{"compound": "Fe₃O₇As", "space_group": "R3m", "method": "DFT (r2SCAN)", "K0 [GPa]": 143}